Computed values

perovskite modification of LaLuO3, pseudomorphic (001) layer, in-plane strain ε_xx = ε_yy = -2%, P21/m, pseudocubic axes b ≥ a, one domain, constant-strain conditions at 0 K; r²SCAN+rVV10 with PBEsol's Born charges and ε∞ (remark: not checked against measurements); average static dielectric constant: 28.1; static k value in the film thickness direction: 31.3; zero-frequency relative permittivity along a: 23.0; static permittivity in the b direction: 30.2; static permittivity parallel to the c axis: 31.2
sinoite (Si2N2O), O-vacancy pair (O_N–Va_N), charge -1, spin 1/2, about C1 symmetry, nucleus: Si with 1 O at 1.68 Å, 2 N at 1.76 to 1.80 Å and 1 Si at 2.36 Å, 2.36 Å from the atom with the most spin; PBEsol on HSE06 geometries (remark: the isotropic part lacks core polarization); isotropic HFCC of ²⁹Si: -149 MHz; anisotropic ²⁹Si hyperfine constant b (A∥ = a + 2b): -15.7 MHz
wurtzite AlN(0001) capacitor with short-circuited Pt(001) electrodes, 8-cation-layer monodomain film, abrupt interfaces, face-centered cubic platinum strained to match, polarization pointing from the first layer to the last; r²SCAN+rVV10 (remark: not checked against measurements); Fermi-level density of states of cation layer 1: 0.0088 per eV per cation; Fermi-level density of states of cation layer 2: 0.0013 per eV per cation; Fermi-level density of states of cation layer 3: 0.00013 per eV per cation; Fermi-level density of states of cation layer 4: 2.5e-05 per eV per cation; Fermi-level density of states of cation layer 5: 7.8e-05 per eV per cation; Fermi-level density of states of cation layer 6: 0.00049 per eV per cation
the reaction Ir(CH2CHCH2)(CH2CHCH)* → Ir(CH2CHCH2)* + CH2CHCH* on Ir(211); harmonic transition-state theory on RPBE//rev-vdW-DF2; log10 k_fwd (s⁻¹) at 200 °C: 8.9; log10 k_fwd (s⁻¹) at 300 °C: 9.6; log10 k_fwd (s⁻¹) at 400 °C: 10.2; log10 of the reverse reaction rate per site in s⁻¹ at unit coverages and 300 °C: 4.4
HfO2(001) (monoclinic, hydroxylated, bridging OH at 7.6 nm⁻²), Si atom (in C3H9Si; bonded to 3 C, and to O of the surface) of the adsorbed product of the step O-H* + SiMe3(NMe2) → O-SiMe3* + HNMe2, 0.95 nm⁻² coverage; HSE06 ΔSCF on r²SCAN+rVV10 geometries (remark: its lab check passed, but had no case like this; the product may have lower forms); Si 2p3/2 BE (vs. E_vac of the adsorbate-free surface, one-point calibration to experiment): 105.63 eV
silanol-terminated SiO2 (α-cristobalite, (101) face) with 4.9 single ≡Si–OH sites per nm², C atom (in CH3AlCl; bonded to 3 H and Al) of the adsorbed product of the step O-H* + AlMe2Cl → O-AlMeCl* + CH4, 0.61 nm⁻² coverage; r²SCAN ΔSCF on r²SCAN+rVV10 geometries (remark: its lab check passed, but had no case like this; the product may have lower forms); C 1s BE (vs. E_vac of the adsorbate-free surface, one-point calibration to experiment): 289.27 eV
bare α-Al2O3(1-102) slab, etch step HBr(g) → Br (on 1 Al) + H (on 1 O) (HBr splitting its H-Br bond, starting over Al and O), 1.22 nm² surface cell; r²SCAN+rVV10; ZPE correction to the reaction energy (separated reactants → product): 0.16 eV
In-Ga-Zn oxide (amorphous, 2:3:1 metal atomic ratio), O atom (bonded to 3 In; 3.46 Å from the defect) at interstitial H (charge +1; as a hydroxyl; nearest metals Ga at 2.4 Å, In at 2.6 Å, In at 2.9 Å, Zn at 3.0 Å and Ga at 3.1 Å); LAK on r²SCAN geometries (remark: such values missed their lab check; a learned potential made the glass; includes a lasting rearrangement of the glass; the sign means little, as η is near 1); ¹⁷O quadrupole coupling C_Q (eQV_zz/h): 3.60 MHz
the gas-phase dissociative ionization e⁻ + RhCp(CO)(PMe3) → RhCp(PMe3)⁺ + CO + 2 e⁻; PBE0-D3(BJ)//ωB97X-D3(BJ) (remark: not checked against measurements); thermochemical threshold at 0 K: 8.26 eV
c-Si, Bi-C pair (Bi_Si–C_i), charge +1, atom: C with 3 Si at 1.74 to 1.81 Å, part of the defect; r²SCAN ΔSCF (remark: such values missed their lab check; one k-point can split like atoms by about 0.3 eV); C 1s binding energy minus that of carbon substituting for silicon in charge state 0: -2.17 eV; C 1s BE shift due to initial-state effects, relative to the C-on-Si defect at q = 0: -2.23 eV; final-state contribution to the C 1s core-level shift relative to C on the Si site in charge state 0: 0.06 eV
amorphous Ga-Zn oxide (Ga:Zn = 1:2), O atom (bonded to 1 Ga and 2 Zn; 3.87 Å from the defect) at interstitial H (charge -1; as a hydroxyl; nearest metals Zn at 2.3 Å, Zn at 2.4 Å, Ga at 2.6 Å, Ga at 2.6 Å and Ga at 2.9 Å); DFT (r2SCAN) (remark: not checked against measurements; a learned potential made the glass; metals trap two of the electrons, and in HSE06 such forms are almost never as stable as charge +1; without the cell's charged background, about 0.2 eV higher per unit of positive charge; with the core hole its sign may differ); initial-state contribution to the O 1s binding energy shift from the average over O atoms in the defect-free film: -0.16 eV; change in the atom's initial-state O 1s binding energy on introducing the defect: -0.07 eV
HfO2:Ni (Pca2₁, 9.38% cation-site substitution, 4.69% of O sites vacant for charge balance), zero external stress, single Hf29Ni3O61 SQS cell, concerted ferroelectric switching via tetragonal geometry; DFT (r2SCAN) (remark: not checked against measurements; an electronic state is unsure); total energy change on polarization reversal with the dopant configuration frozen: 29.5 meV per formula unit; spontaneous polarisation along c, taken as half the switched charge: 42.6 μC cm⁻²
In-Ga-Zn oxide (amorphous, 1:1:4 metal atomic ratio), 84 O atoms, quenched, defect-free, sample ID 1; DFT (r2SCAN) (remark: not checked against measurements; a learned potential made the glass); mean initial-state ΔE_B(O 1s) for the 4 sites with 2 Ga + 1 Zn coordination (zero at the mean of all O sites): 0.09 eV; mean initial-state ΔE_B(O 1s) for the 6 sites with 1 Ga + 2 Zn coordination (zero at the mean of all O sites): -0.17 eV; mean initial-state ΔE_B(O 1s) for the 17 sites with 1 Ga + 3 Zn coordination (zero at the mean of all O sites): 0.19 eV; mean initial-state ΔE_B(O 1s) for the 3 sites with 2 In + 1 Zn coordination (zero at the mean of all O sites): -0.18 eV; mean initial-state ΔE_B(O 1s) for the 5 sites with 2 In + 2 Zn coordination (zero at the mean of all O sites): 0.05 eV; mean deviation of the initial-state 1s binding energy from the all-oxygen average for the 8 oxygen atoms bonded to 1 In, 1 Ga and 1 Zn: -0.16 eV
gas-phase reaction MoCl3(OH)2 → MoCl3(OH) + OH; ωB97M(2)//PBE0-D3(BJ) (remark: not checked against measurements); reaction enthalpy for bond cleavage at 298 K: 288.3 kJ mol⁻¹
clean Si-Co-Si trilayer-terminated CoSi2(111), C atom (bonded to H and 2 C; one of 2 alike) of intact adsorbed thiophene, 0.91 nm⁻² coverage; PBEsol ΔSCF on r²SCAN+rVV10 geometries (remark: not checked against measurements); core-level C 1s binding-energy shift (relative to C bonded to H and 2 C in gaseous thiophene, after adding the adsorbate-free surface's work function): -0.99 eV
first intermediate in the aqueous cleavage of the Sn-O bond of Sn(OH)3-OZn(OH)(H2O)2 (a cluster model of an oxide of In, Ga, Zn or Sn, such as IGZO or ITO) by HF2⁻, 3 further explicit waters, etchant at 1 mol/L, a path on which the metal first binds the new group; at this point: with the bond whole and a new group other than water on the metal; B3LYP-D4/C-PCM; length of the Sn–O bond to the leaving group: 2.162 Å; tin–fluorine distance in the new bond: 2.041 Å; angle θ between the newly formed bond and the bond to the leaving group (LG): 87 °